protonolysis channel of the gas-phase NbI5 + CH3CH(CH3)OH reaction leading to Nb(CH3CH(CH3)O)I4 + HI | r²SCAN-D4//ωB97X-D3(BJ) (remark: the same calculation in ωB97M-V missed its lab check on activation energies) | ΔH‡(298 K) relative to separated reactants on the singlet surface: -10.2 kJ/mol
gaseous SnOCl, name: chlorooxotin | G0W0@ωB97X-D3(BJ)//ωB97X-D3(BJ) (remark: not checked against measurements) | electron binding energy of occupied level 7, numbered downward from the highest with degenerate levels taken together: 12.1 eV | electron binding energy of occupied level 8, numbered downward from the highest with degenerate levels taken together: 12.5 eV | electron binding energy of occupied level 9, numbered downward from the highest with degenerate levels taken together: 12.6 eV | electron binding energy of occupied level 10, numbered downward from the highest with degenerate levels taken together: 13.0 eV | electron binding energy of occupied level 11, numbered downward from the highest with degenerate levels taken together: 14.2 eV | electron binding energy of occupied level 12, numbered downward from the highest with degenerate levels taken together: 15.9 eV
α-cristobalite SiO2(101) with a single-silanol density of 4.9 nm⁻², band of the O-H stretch of weakly hydrogen-bonded OH bonded to Si (one mode per cell) at the reacting site before the step O-SiMe3* + SiH2Cl2 → O-SiH2Cl* + SiMe3Cl (earlier: SiMe3(NMe2) binds at O-H and loses NMe2 as HNMe2), in-plane cell area of 1.6 nm² | r²SCAN+rVV10 (remark: such values missed their lab check in r2SCAN+rVV10) | ω_harm: 3695 cm-1 | harmonic wavenumber after deuteration (H → D): 2691 cm-1
bare w-ZnO(10-10), Cl atom (bonded to 2 Zn of the surface) of reacted BCl3 (split into BCl2 (on O and Zn) and Cl (on Zn)), surface coverage 0.75 nm⁻² | r²SCAN on r²SCAN+rVV10 geometries (remark: other products may be lower) | ground-state Bader charge of Cl: -0.61 e | atoms-in-molecules (AIM) charge on Cl with the core vacancy present and its charge counted: 0.06 e | Bader electrons gained by the adsorbate upon core-hole creation (overestimates the charge transfer): 0.30
hydroxyl-covered m-HfO2(-111) with terminal OH at 2.3/nm², bridging OH at 2.3/nm² and H2O at 2.3/nm², surface Hf atom (bonded to 7 O; 2.0 Å below the adsorbate-free surface's top heavy atom) beside reacted HF (split into F (on Hf) and H (on O)), surface coverage 0.76 nm⁻² | r²SCAN ΔSCF on r²SCAN+rVV10 geometries (remark: its lab check passed, but had no case like this; its calibration, in a metal, may not carry over; other products may be lower; less sure for a transition metal in a compound) | Hf 4f7/2 core ionization energy (relative to the vacuum level of the surface with no adsorbate, calibrated using one experimental peak): 21.13 eV
pristine α-Al2O3(0001), surface Al atom (bonded to 5 O; 1.7 Å below the adsorbate-free surface's top heavy atom) beside the adsorbed product of the step WF5* → WF4* + F* (earlier: WF6 dissociates at its bond to F), surface coverage 0.73 nm⁻² | r²SCAN+rVV10 (remark: the product may have lower forms) | d_min(Al–O): 1.73 Å | d_max(Al–O): 2.04 Å
Si on Ga's site with added H near the interface of Al2O3 on GaN(0001), 3.5 Å deep in GaN, interface 1, Ga-face (0001) GaN/Al2O3 | r2SCAN (remark: one site in one model; a metastable level in HSE06; the passivant doesn't stay bonded at the defect; the same calculation in HSE06 missed its lab check) | +1/0 trap level above the GaN valence band edge: 0.86 eV
gas-phase abstraction Sc(acac)3 + OH → Sc(CH3C(O)CHC(CH2)O)(acac)2 + H2O, acac: acetylacetonate | transition-state theory with Eckart tunneling on PBE0-D3(BJ)//ωB97X-D3(BJ) (remark: not checked against measurements; overstated, as the saddle lies below the reactants) | log10 of the high-pressure-limit rate constant (cm³ molecule⁻¹ s⁻¹) at 100 °C: -10.1 | log10 of the high-pressure-limit rate constant (cm³ molecule⁻¹ s⁻¹) at 200 °C: -10.7 | log10 of the high-pressure-limit rate constant (cm³ molecule⁻¹ s⁻¹) at 300 °C: -11.1 | log10 of the high-pressure-limit rate constant (cm³ molecule⁻¹ s⁻¹) at 400 °C: -11.3
MeOH adsorbed on GaN(10-10), with one NH2 on each top Ga and one H on each top N, intact molecule, surface coverage 1.01 nm^-2 | r²SCAN+rVV10 (remark: not checked against measurements) | electronic adsorption energy ΔE_ads, exothermic negative: -0.68 eV
bare Al(111), surface Al atom (bonded to H and 9 Al; level with the adsorbate-free surface's top heavy atom) beside the adsorbed product of the step B2H6 → H* + B2H5* (B2H6 dissociates at its B-H bond), coverage 0.91 per nm² | RPBE ΔSCF on r²SCAN+rVV10 geometries (remark: its lab check passed, but had no case like this; the product may have lower forms) | Al 2p3/2 binding energy (referenced to the Fermi level, calibrated to one measured line): 72.78 eV | Al 2p3/2 binding energy shift relative to the substrate peak: 0.13 eV
CH3OH* decomposition to CH3O* and H* on the (111) face of rhodium carrying 1.3 acetylacetonate groups per square nanometer, 1.57 nm² cell, acac: acetylacetonate | harmonic transition-state theory on r²SCAN+rVV10//rev-vdW-DF2 (remark: the same calculation in rev-vdW-DF2 missed its lab check on clean surfaces' barriers; the slab's lower magnetic state isn't used) | log10 of the forward rate constant in s⁻¹ at 200 °C: 4.9 | log10 of the forward rate constant in s⁻¹ at 300 °C: 6.3 | log10 of the forward rate constant in s⁻¹ at 400 °C: 7.4 | log₁₀(k_−1/s⁻¹), reverse step, per site with θ = 1 for each reacting adsorbate, T = 300 °C: 4.6
the second intermediate in the aqueous cleavage of the Si-Si bond of SiF2-Si on an edge of a ten-atom cage cut from silicon and capped with H, as on a (100) face (a cluster model of silicon) by NH2O⁻, 3 further explicit waters, etchant at 1 mol/L, associative path; at this point: adduct | ωB97M-V/SMD//B3LYP-D4 | Wiberg bond order (WBO) of the silicon–silicon bond to the leaving group: 0.77 | IAO net charge q(Si) of the central atom: 1.31 e | IAO partial charge of the leaving silicon atom: -0.11 e
cleavage of the Si–Br bond in the Si(SiH3)3–Br cluster model of halogen-etched silicon by OH⁻ in aqueous solution, 6 additional explicit waters, etchant concentration 1 mol/L, associative mechanism, alternative to the lowest-energy path located | PBE0-D3(BJ)/SMD//B3LYP-D4 (remark: this method missed its lab check; rough, as a constrained structure stands in for a saddle) | ΔG‡ at 25 °C (maximum rise in G from the reactants or any prior minimum): 36.8 kJ/mol
otherwise hydrogen-covered, 2×1-reconstructed (001) surface of silicon, reaction Ga(CH3)2* + H* → GaCH3* + CH4(g) (elimination from an adsorbed fragment; the group's CH3 leaves with the other site's H) at neighbouring atoms of two dimers in one row (Ge-Ga(CH3)2 and Ge-H), in-plane supercell area of 2.36 nm² | r²SCAN+rVV10 | Δμz per cell at the TS relative to the surface before reaction (z along the outward normal): 0.18 e Å | Hirshfeld charge on the reacting Ge atom in the transition state: -0.04 e | Hirshfeld charge on the reacting H atom in the transition state: 0.00 e | Hirshfeld charge on the reacting Ga atom in the transition state: 0.33 e | Hirshfeld charge on the reacting C atom in the transition state: -0.17 e | change in slab dipole per cell along the outward normal from before to after the step, once any volatile product has left: -0.04 e Å
clean (10-10)-oriented GaN with a lone scandium atom in the closest of the like top-layer sites not bonded to the reaction site, reaction Ga(CH3)3(g) → Ga(CH3)2* + CH3* (dissociative adsorption; Ga(CH3)2 goes to the N atom and CH3 to the Ga atom) at two bonded surface atoms (bare Ga and bare N), A = 1.32 nm² per surface cell | RPBE//r²SCAN+rVV10 (remark: not checked against measurements) | E_ads before reaction (negative = bound): -0.57 eV | reaction energy ΔE, separated reactants → product: -1.15 eV
(001) surface of SnF4, reaction Sn(NMe3)* + NMe3(g) → Sn(NMe3)2* at a top Sn atom (originally bonded to 6 F), surface area of 1.65 nm² per cell | rev-vdW-DF2//r²SCAN+rVV10 (remark: not checked against measurements; a state may be metastable) | reaction energy of the ligand uptake step: 0.23 eV